Simulation summary

crystal, symmetry, case, experiment, functional, remark, result
ordered Hg0.25Zn0.75S, Cm, -, -, DFT (PBEsol), -, unit cell dimension a 14.39 Å; lattice constant b 3.857 Å; c lattice constant 6.718 Å; mass per unit volume 5.274 g cm⁻³; mean nearest-neighbour (NN) spacing 2.346 Å; cell angle beta (conventional cell) 117.5 °
ZrTa2C3, P-3m1, -, -, DFT (PBEsol), -, unit cell dimension a 3.186 Å; c lattice constant 7.824 Å
ordered Ge0.75Si0.25, R3m, "Sb_Ge center (next to 4 Ge), on 1 of 21 sublattice sites", -, DFT (r2SCAN), doubtful: it includes the strain energy of another functional's geometry, substitution energy E_sub 1.08 eV
InSbSTe2, R3m, "2D slab, 1 layer thick", -, PBE+D3(BJ), doubtful, VBM depth below vacuum 5.27 eV
MgCo6Ge6, P6/mmm, -, -, RPBE, doubtful: it includes the strain energy of another functional's geometry, heat of formation -0.16 eV atom⁻¹
Mg3ZnTe4, P-43m, -, -, DFT (r2SCAN), -, computed maximum bandgap in the neighbourhood of the Fermi energy 2.335 eV; computed gap between the highest occupied and lowest unoccupied levels 2.335 eV
perovskite BaZrS3, Pnma, -, -, DFT (r2SCAN), -, V/N 25.1 Å³ per atom
Pd, Fm-3m, "(001) surface, 7.9 Å film", "Pd (Fm-3m): work function 5.1 eV (approximate value, as contact metal)", DFT (PBEsol), -, WF 5.23 eV
Si-III, -, "neutral Va_Si center, cell size N_atoms = 32", -, DFT (PBE), -, average nearest-neighbor outward relaxation at the defect site -0.397 Å; maximum host-atom displacement 1.134 Å
chalcopyrite CdGeAs2, I-42d, -, -, DFT (PBEsol), -, V/N 25.0 Å³ per atom
Si4Ge3C, P3m1, -, -, PET-MAD-S 1.6 (machine-learned potential), -, V/N 18.4 Å³ per atom
MgZnSi2O6, R3, -, -, revPBE+D3, -, V/N 9.0 Å³ per atom